DFT results

With r²SCAN, we obtain for Zr5Ir3Au7 (No. 8) a net moment of 0.00 μB per atom. With r²SCAN, we obtain for GdBeGe (11-24) (No. 194) a work function of 3.67 eV. Calculations on CuGeO3 (No. 141) with r²SCAN+U+rVV10 yield a largest atomic moment of 0.73 μB, a magnetisation of 0.00 T and a lead of parallel spins over the best other order of -13 meV per magnetic atom. Calculations on MgNi2Ga (No. 225) with r²SCAN yield a volume of 12.5 Å³ per atom.